| crystal | symmetry | case | method | remark | result | measured |
|---|---|---|---|---|---|---|
| vanadium gallium fluoride (VGaF6) | R-3 | +1.5% (0001) biaxial strain | HSE12s | - | volume 13.0 Å3/atom | - |
| ZnAg3 intermetallic | Pmmm | - | PBEsol | - | wavenumber of the lowest-lying optical phonon at the Brillouin zone centre (negative if imaginary) 65.52 cm⁻¹; λe-ph 0.253; mean free path le of conduction electrons at 300 K 23.23 nm | - |
| Na2SrGeCl6 | R3 | - | PBEsol | - | calculated smallest valence-to-conduction band gap at the same k-point 4.038 eV | - |
| zinc telluride (ZnTe) | - | sheared by +4.5% between the [001] and [110] axes | HSE06 | - | calculated bandgap 2.06 eV | unstrained ZnTe (cubic, F-43m): band gap = 2.26 eV (300 K) |
| gold aluminum sulfide (AuAlS2) | R-3m | - | DD-r²SCANH | - | calculated bandgap 2.73 eV | - |
| potassium silver phosphide (K3Ag3P2) | R-3m | - | LDA | - | calculated smallest valence-to-conduction band gap at the same k-point 0.979 eV | - |
| Ru3Rh intermetallic | Pm-3m | - | HSEsol | - | density of states within about 0.4 eV of the Fermi energy 0.732 states/eV per atom | - |
| CuZnHgBTe4 | I-4 | - | r²SCAN | without LO-TO splitting | highest phonon wavenumber at q = 0 (without LO–TO splitting) 514 cm⁻¹ | - |
| HfAuAgZn intermetallic | Imm2 | - | r²SCAN | - | density of states within about 0.4 eV of the Fermi energy 0.363 states/eV per atom | - |
| SnPbGe3Si3 | Pm | +1.6% biaxial (001) strain at constant perpendicular cell length | SevenNet-0 (machine-learned potential) | - | wavenumber of the lowest-lying optical phonon at the Brillouin zone centre (negative if imaginary) 41.59 cm⁻¹ | - |
| francium cesium iodide (FrCs3I4) | Cmmm | - | r²SCAN | without LO-TO splitting | highest phonon wavenumber at q = 0 (without LO–TO splitting) 64 cm⁻¹ | - |
| Ba2CuO2F | R-3m | - | r²SCAN+rVV10 | - | formation enthalpy -2.63 eV atom⁻¹ | - |
| tantalum oxide (Ta2O5) | Cmmm | at 9 GPa | HSE06 | without LO-TO splitting | highest phonon wavenumber at q = 0 (without LO–TO splitting) 924 cm⁻¹ | - |
| zinc germanide (Zn3Ge) | Pm-3m | with the lattice vectors of Cu3Ge | PBEsol | - | calculated bandgap 0.00 eV | - |
| Li4HF3 | Pm-3m | - | r²SCAN+D4 | - | formation enthalpy -2.50 eV atom⁻¹ | - |
| delafossite AgAlO2 | R-3m | +0.8% (10-10) biaxial strain | r²SCAN | - | wavenumber of the lowest-lying optical phonon at the Brillouin zone centre (negative if imaginary) 96.90 cm⁻¹; one-third of the trace of the high-frequency dielectric tensor 5.330; zero-frequency electronic refractive index (directional average) 2.309 | - |
| Ba3Sr3O2S4 | Cm | - | BEEF-vdW | - | volume 27.2 Å3/atom | - |
| KIBr2 | R-3m | - | LDA | without LO-TO splitting | highest phonon wavenumber at q = 0 (without LO–TO splitting) 171 cm⁻¹ | - |
| Ta2CrCu intermetallic | Fm-3m | - | PBEsol | - | wavenumber of the lowest-lying optical phonon at the Brillouin zone centre (negative if imaginary) 145.2 cm⁻¹ | - |
| yttrium nickel arsenide (YNiAs) | P6_3/mmc | - | r²SCAN | - | formation enthalpy -1.18 eV atom⁻¹ | - |
| hafnium tin arsenide (Hf2SnAs3) | P-4m2 | - | PBEsol | - | formation enthalpy -0.64 eV atom⁻¹ | - |
| rocksalt ZnO | Fm-3m | sheared by +1.8% between the [110] and [001] axes | r²SCAN | - | strain energy 0.900 meV atom⁻¹; tangential stress 1.633 GPa | - |
| LiCuInAlSe4 | I-4 | - | rSCAN | - | formation enthalpy -0.90 eV atom⁻¹ | - |
| GeTe2 | I4/mmm | on the lattice of SnTe2 | r²SCAN+rVV10 | without LO-TO splitting | highest phonon wavenumber at q = 0 (without LO–TO splitting) 183 cm⁻¹ | - |
| Tl3AsSe3 | R3m | - | PBEsol | without LO-TO splitting | highest phonon wavenumber at q = 0 (without LO–TO splitting) 233 cm⁻¹ | - |
| silver zinc lead sulfide (Ag2ZnPbS4) | I-4 | -1.5% (001) biaxial strain | PBEsol | without LO-TO splitting | highest phonon wavenumber at q = 0 (without LO–TO splitting) 298 cm⁻¹ | - |
| Al3GaS4Te2 | Cm | - | PBEsol | doubtful: two programs disagree under PBEsol | volume 25.0 Å3/atom | - |
| lanthanum palladium germanide (La2Pd2Ge) | Immm | - | OFR2 | - | volume 22.1 Å3/atom | - |
| AlBN2 | Pmn2_1 | -1.5% (001) biaxial strain | r²SCAN | - | strain energy 7.514 meV atom⁻¹; average in-plane stress (tensile positive) -9.862 GPa | - |
| Li2SrSnTe2Se2 | Fmm2 | - | PBEsol+SOC | doubtful: it includes the strain energy of another functional's geometry | formation enthalpy -0.98 eV atom⁻¹ | - |
| Mo3S5Te | Cm | - | r²SCAN+D3(BJ) | - | volume 19.2 Å3/atom | - |
| CsRbGeBr4 | I4mm | +2% biaxial strain in the (110) plane | PBEsol | - | volume 37.4 Å3/atom | - |